According to HSE06 on r²SCAN+rVV10 geometries, substitutional Y_Zr defect at the (010) 180° domain wall of Pca2_1 ZrO2 (tetragonal mode in phase across the wall, in-register polar layers, -1 charge state, defect position (0, 0, 0) in nonpolar parent cell units, one defect every 54 Å² of wall) (remark: not checked against measurements; uncorrected for its images' field, which can attract the wall) has a binding energy between defect and domain wall, Eb > 0 for attraction of 0.147 eV and a magnitude of ΔE between the domains on either side of the wall of 0.003 eV.